Computed values

compound, space group, functional, remark, energy relative to the composition-weighted average of WO₃ and WS₃ in their P4/nmm forms [meV/atom]
WS₂O, Cmme, revTPSS, doubtful: it includes the strain energy of another functional's geometry, -7.560